DFT results

Within transition-state theory on r²SCAN+rVV10 (no better than guessing on published processes), the initial uptake of tricarbonyl(1,3-cyclohexadiene)ruthenium with no inhibitor on bare W(110) versus amorphous SiO2 with 4.1 OH per nm² (precursor at 10 Pa) (remark: this method missed its lab check on sticking probabilities; first steps on ideal surfaces, not a film's selectivity; one patch of a glass that a learned potential made; the limits are for a further step that takes 1 s or no time; the slab has a lower form; this approach missed its lab check on selectivity; uptake on SiO2 may be too low; uptake on W(110) may be too high) is found to have a lower bound on the uptake rate on W(110) relative to that on SiO2 at 150 °C, as log10 of 4.6, a lower bound on the uptake rate on W(110) relative to that on SiO2 at 250 °C, as log10 of 4.8, a lower bound on the uptake rate on W(110) relative to that on SiO2 at 350 °C, as log10 of 4.9, an orders of magnitude by which uptake on W(110) is faster than on SiO2 at 150 °C, upper limit of 12.4, an orders of magnitude by which uptake on W(110) is faster than on SiO2 at 250 °C, upper limit of 13.5 and an orders of magnitude by which uptake on W(110) is faster than on SiO2 at 350 °C, upper limit of 12.0.